Simulation summary

The (10-10) surface of wurtzite HgTe [P63mc] (8.0 Å film) was studied in r2SCAN, where its ionization potential equals 5.11 eV. In experiments on HgTe (F-43m), the ionisation energy is 5.5 eV (photoelectric threshold).
Within PBE, a neutral Sb vacancy in CuAu-ordered Ga2SbAs [P-4m2] (32-atom cell, from the pure elements) is found to have a defect formation energy of 2.30 eV.